{"formula": "cubic Y2O3", "sg": "Ia-3", "case": "N on O's site next to Si on Y's site, charge +1, C1 symmetry", "xc": "HSE06 at r²SCAN's lattice", "average distance between the defect Si atom and 3 neighboring O atoms [angstrom]": 1.685, "bond length r(N–Si) in the defect centre [angstrom]": 1.782}